Formula	Symmetry	System	Method	Remark	Result
monoclinic Mn$_{3}$FePt$_{4}$Ni$_{5}$	Cm, no. 8	-	PBEsol	not the ground state	theoretical E$_{gap}$ 0.00 eV
tetragonal Ni$_{4}$Cu$_{4}$Zn	I4/mmm, no. 139	-	PBEsol	-	bulk modulus 190 GPa
Zr6C2N	P-31m	Nb substituting for Zr, 1 in 18	HSE06	doubtful: the cells may differ in a second way, such as a distortion that only some of them made, so their differences needn't come from the stated change	substitution energy 0.36 eV
orthorhombic Si$_{4}$GeSn$_{3}$	Pmm2, no. 25	-	r2SCAN	-	a-axis lattice constant 4.169 Å; unit cell dimension b 8.253 Å; cell parameter along the c axis 5.929 Å
KFe2Se3	Cmcm	-	PET-OMat-S (machine-learned potential)	-	mean atomic volume 25.3 Å3/atom
trigonal Ba$_{2}$SeH$_{2}$(10$\bar{1}$1)	P$\bar{3}$m1, no. 164	d$_{slab}$ = 17.3 Å	HSE06	-	electron affinity χ 0.69 eV
cubic rubidium hexafluorotitanate	Fm$\bar{3}$m, no. 225	substitutional sulfur impurity at the fluorine site (S$_{F}$), 1/24 substitution	LDA	-	theoretical widest gap in the density of states around E$_{F}$ 1.725 eV; theoretical occupied-unoccupied gap 0.412 eV
monoclinic NiAgCuAl$_{4}$	Pm, no. 6	-	mBEEF	-	electronic DOS in a window of about ±0.4 eV centered on the Fermi energy 0.335 states/eV per atom
tetragonal BaInAlTe$_{4}$(101)	P4/nbm, no. 125	d$_{slab}$ = 8.1 Å	HSE06	-	mean nearest-neighbour distance 2.727 Å; vertical distance between the film's topmost and bottommost nuclei 7.444 Å; minimum interatomic distance 2.458 Å
Rh2PdSi2	P4/mbm	(101) surface, 10.3 Å film	r2SCAN	-	mean nearest-neighbour distance 2.402 Å; vertical distance between the film's topmost and bottommost nuclei 9.463 Å; minimum interatomic distance 2.294 Å
monoclinic InGa$_{7}$AsP$_{7}$	Pm, no. 6	large pair separation	SCAN0	-	theoretical widest gap in the density of states around E$_{F}$ 2.797 eV; theoretical occupied-unoccupied gap 2.797 eV
tetragonal RuSn$_{2}$	I4/mcm, no. 140	substitutional platinum impurity at the ruthenium site (Pt$_{Ru}$), 1/8 substitution	PBEsol	-	electronic DOS in a window of about ±0.4 eV centered on the Fermi energy 0.588 states/eV per atom
triclinic HgZnTe$_{2}$	P1, no. 1	-	HSE06	-	a-axis lattice constant 4.478 Å; unit cell dimension b 7.360 Å; cell parameter along the c axis 11.88 Å
monoclinic CoSbO$_{4}$	C2/c, no. 15	-	PET-OMat-S (machine-learned potential)	-	elastic Debye temperature θ$_{D}$ 299.5 K
monoclinic Sc$_{6}$GeSe$_{2}$S$_{3}$	C2/m, no. 12	substitutional hafnium impurity at the scandium site (Hf$_{Sc}$) (site 2 of 2), 1/18 substitution	r2SCAN	-	a-axis lattice constant 6.543 Å; unit cell dimension b 11.34 Å; cell parameter along the c axis 6.550 Å; mean dopant–neighbour distance over the 6 closest atoms 2.668 Å; relative change in volume per atom -0.196 %
monoclinic Ta$_{6}$SbAs$_{8}$P$_{3}$	Cm, no. 8	intermediate pair	OFR2	-	electronic DOS in a window of about ±0.4 eV centered on the Fermi energy 0.150 states/eV per atom
trigonal CsGeO$_{6}$I	P312, no. 149	neutral interstitial hydrogen (H$_{i}$), 27-atom cell, chemical potentials of the pure elements	BLYP	doubtful: it includes the strain energy of another functional's geometry	E$_{form}$ -0.59 eV
Sc5Bi4Se	I4/mmm	-	vdW-DF2	-	electronic DOS in a window of about ±0.2 eV centered on the Fermi energy 0.334 states/eV per atom
orthorhombic K$_{2}$TlBr$_{3}$(001)	Immm, no. 71	d$_{slab}$ = 13.9 Å	PBEsol	-	electron affinity χ 1.46 eV
orthorhombic La$_{8}$Sb$_{2}$Se$_{5}$S	Fmmm, no. 69	closely spaced impurity pair	r2SCAN	-	electronic DOS in a window of about ±0.4 eV centered on the Fermi energy 0.562 states/eV per atom; energy of the pair relative to the two isolated defects -0.018 eV
rhombohedral NaAcTe$_{2}$(11$\bar{2}$0)	R$\bar{3}$m, no. 166	d$_{slab}$ = 7.1 Å	N12-SX	-	ionization potential (IP) 4.28 eV
Zr2WSi2	P4/mbm	-	r2SCAN+rVV10	doubtful: it includes the strain energy of another functional's geometry	E$_{form}$ -0.79 eV per atom
monoclinic Ti$_{4}$Sb$_{4}$TeSe$_{3}$	C2, no. 5	-	PBEsol	-	electronic DOS in a window of about ±0.4 eV centered on the Fermi energy 0.332 states/eV per atom; energy of mixing ΔE$_{mix}$ (reference states: TiSbTe and TiSbSe, both in space group Immm) 12.31 meV/atom
Ta3Mo	Pmma	-	SCAN+rVV10	-	electronic DOS in a window of about ±0.4 eV centered on the Fermi energy 0.938 states/eV per atom